crystal	space group	system	functional	mean of the two principal surface stresses (tension positive) [N/m]
Bi<sub>3</sub>FeO<sub>6</sub>	Cmc2<sub>1</sub>, No. 36	(010) face, terminated by 2 O, with O beneath	r2SCAN+U	-0.1
BaFe<sub>2</sub>Al<sub>9</sub>	P6/mmm, No. 191	(10-10) face, terminated by half a plane of BaAl, with 2 Al beneath	r²SCAN	0.6
Cu<sub>3</sub>AlSe<sub>4</sub>	I-42m, No. 121	(001) face, terminated by half a plane of Cu, with 2 Se beneath	r²SCAN	-0.1
Ba<sub>4</sub>Mn<sub>3</sub>ScO<sub>12</sub>	R-3m, No. 166	(10-11) face, terminated by half a plane of Sc, with Ba beneath	r²SCAN	0.3
PNF2	Cmc21	(110) surface, ending in F over F and P	r2SCAN+rVV10	0.1
Ni<sub>3</sub>PtSi<sub>4</sub>	P2<sub>1</sub>/m, No. 11	(001) face, Si-terminated, with Ni beneath	r²SCAN	1.2
Sc<sub>3</sub>N<sub>2</sub>	P-3m1, No. 164	(0001) face, Sc-terminated, with N beneath	r²SCAN	0.9
CrRh<sub>2</sub>Se<sub>4</sub>	C2/m, No. 12	(20-1) face, Se-terminated, with Rh, Se and Cr beneath	r²SCAN	1.1